Formula	Case	Functional	Y Bader charge [e]	Total ligand charge by Bader partitioning [e]	Δz of the Y atom (positive outward) [Å]	Shortest surface bond of the Y atom [Å]	Number of remaining Y–surface bonds
YF3(010)	top Y atom (originally bonded to 8 F) carrying 2 Br (the surface has 2 F fewer), 1.66 nm² cell	r2SCAN+rVV10	2.38	-1.43	0.03	2.21	7